Calculated properties

We ran r2SCAN+rVV10 on MnO(OH)·H2O in P21 and found that its volume is 7.5 Å³ per atom. When rhombohedral CoCrO₃ in R3̄, No. 148 is calculated with r2SCAN+U, the density is 5.79 g/cm³. We ran r²SCAN on tetragonal KLaTcO₄ in P4/nmm, No. 129 and found that its largest atomic moment is 1.28 μB, its magnetisation is 0.00 T and its lead of parallel spins over the best other order is -41 meV per magnetic atom. When monoclinic Cd₂FeO₄ in P2₁/c, No. 14 is calculated with r2SCAN+U, the energy of formation is -1.32 eV per atom. When Mg2Cu in Fddd is calculated with r²SCAN, the bulk modulus is 62 GPa. We ran r²SCAN on orthorhombic Ni₃In₂ in Pmma, No. 51 and found that its net moment is 0.00 μB per atom. We ran PBE with independent particles and HSE06's gap on orthorhombic PrLuO₃ in Cmcm, No. 63 (gap: HSE06, wavelength: 589, thickness: 500) and found that its electronic permittivity by independent particles is 4.46. We ran r²SCAN on cubic Nb₄C₃ in Pm3̄m, No. 221 and found that its energy of formation is -0.50 eV per atom. We ran GGA-PBE on tetragonal BaAl₂Ge₂ (001) in I4/mmm, No. 139 and found that its work function is 1.85 eV. We ran r²SCAN on rhombohedral NiFeO₃ in R3, No. 146 and found that its volume is 9.4 Å³ per atom. We ran r²SCAN on tetragonal URe₄B₄ in P4₂/nmc, No. 137 and found that its shear modulus is 71 GPa and its Young's modulus is 198 GPa. When tetragonal CsCuMnS₂ in I4̄m2, No. 119 is calculated with GGA-PBE, the net moment is 0.00 μB per atom. When rhombohedral TiP₂Se₃S₃ in R3, No. 146 is calculated with r²SCAN, the volume is 25.6 Å³ per atom. We ran r²SCAN on cubic TiB₄CO₆ in F4̄3m, No. 216 and found that its net moment is 0.00 μB per atom. We ran r2SCAN+U on monoclinic NaLaVO₄ in P2₁/c, No. 14 and found that its calculated least direct gap is 0.97 eV. When monoclinic MoSI in C2/m, No. 12 is calculated with HSE, the calculated least direct gap is 0.39 eV. When tetragonal Li₄YAl₈ in I4/mmm, No. 139 is calculated with GGA-PBE, the density is 2.54 g/cm³, the energy above competing phases is 41 meV/atom, the cohesive energy is 3.14 eV/atom and the states at Fermi level is 0.31 per eV per atom. When monoclinic KAsSeS in Pm, No. 6 is calculated with rev-vdW-DF2, the volume is 29.7 Å³ per atom. We ran r2SCAN+rVV10 on KBaBiCl6 in Pc and found that its volume is 32.1 Å³ per atom. We ran r²SCAN on LuNi3Zn2 in P6/mmm and found that its density is 9.52 g/cm³, its cohesive energy is 3.90 eV/atom and its states at Fermi level is 0.48 per eV per atom. We ran r2SCAN+rVV10 on monoclinic BeCN₂ in Cm, No. 8 and found that its rise of pressure for each kelvin at fixed volume and 300 K by r2SCAN is 2.17 MPa/K. When Li2CuPb in F-43m is calculated with r²SCAN, the net moment is 0.00 μB per atom. When monoclinic BeZrN₂ in P2₁/c, No. 14 is calculated with GGA-PBE, the energy of formation is -1.24 eV per atom. We ran HSE on rhombohedral MgAl₂O(BO₃)₂ in R3̄c, No. 167 and found that its net moment is 0.00 μB per atom.